Relaxed structures from a DFT study of these cases:
- cleavage on the (100) plane of GeO2 (P42/mnm); rutile-type structure
- the (100) surface of GeO2 (P42/mnm); rutile-type structure, cut between atomic planes 0.50 Å apart, with O outermost on both sides

They can include metastable forms, forms that only their symmetry keeps from distorting, and reference structures, such as a clean host or a free molecule. Many lattices were held, and may come from another functional. Learned potentials proposed many of the starting structures, and made any amorphous part.

A slab (8 Ge and 16 O atoms), relaxed in r2SCAN with the first 6 atoms held:
24
Lattice="2.8764 0 0 0 4.4185 0 0 0 29.7" pbc="T T F"
O 2.876 1.352 12.877
Ge 1.438 2.209 13.735
O 2.876 3.066 14.592
O 1.438 0.857 15.087
Ge 2.876 0 15.944
O 1.438 3.561 16.801
O 1.43 0.609 6.139
Ge 2.869 0.083 7.112
O 1.434 3.421 7.889
O 2.871 1.291 8.499
Ge 1.434 2.212 9.315
O 2.873 3.071 10.164
O 1.435 0.863 10.676
Ge 2.874 0.001 11.525
O 1.437 3.559 12.379
O 0.001 1.35 17.299
Ge 1.44 2.21 18.153
O 0.002 3.072 19.003
O 1.441 0.862 19.515
Ge 0.003 0.003 20.364
O 1.442 3.5 21.18
O 0.004 1.212 21.79
Ge 1.445 2.292 22.566
O 0.007 2.819 23.539
